[rev-vdW-DF2] Re1 S4 V1 (space group P-6m2, #187): atomic volume = 16.9 Å^3/atom
[GGA-PBE] NaAgSn (space group P63/mmc): density ρ = 6.019 g/cc, ⟨d_NN⟩ = 2.986 angstrom, unit-cell edge length a = 4.974 angstrom, unit-cell edge length c = 6.426 angstrom, avg. NN distance at the Ag site (3 neighbors) = 2.872 angstrom
[CHGNet 0.3.0+D3(BJ) (machine-learned potential)] Hf1 O1 Se1, two-dimensional (2D) nanosheet, biaxially strained in plane by +2%: strain energy per atom = 9.615 meV per atom, mean in-plane 2D stress (positive = tensile) = 2.119 N/m
[PET-MAD-S 1.6 (machine-learned potential)] As2 Mg1 O8 Si1 (space group Amm2, #38), +1% uniaxial strain parallel to [010]: strain energy per atom = 0.926 meV per atom, uniaxial stress (tension positive) = 2.695 GPa
[GGA-PBEsol] Al1 Co2 Ru1 (space group Fm-3m, #225): C12 = 189.9 GPa, C44 = 141.2 GPa, max. atomic spin moment m_s = 1.463 μB, Drude ħω_p (rms average over x, y and z) = 4.810 eV, product of resistivity and electron mean free path, averaged over directions = 8.801 10⁻¹⁶ Ω m², Poisson's ratio from the Hill-averaged bulk and shear moduli = 0.326
[GGA-PBE] Ag3Cu3Sn2 (space group Amm2): unit-cell edge length a = 4.529 angstrom, b-axis lattice constant = 5.894 angstrom, unit-cell edge length c = 10.32 angstrom, density ρ = 9.057 g/cc, ⟨d_NN⟩ = 2.756 angstrom, smallest first-neighbour distance of copper = 2.642 angstrom
[PET-MAD-S 1.6 (machine-learned potential)] delafossite AgTaN2, ε_biax = -0.5% in the (11-20) plane: atomic volume = 13.4 Å^3/atom
[r²SCAN] As3 Cs1 Cu4 (space group P4/mmm, #123): density of states within about 0.2 eV of the Fermi energy = 0.479 states/eV per atom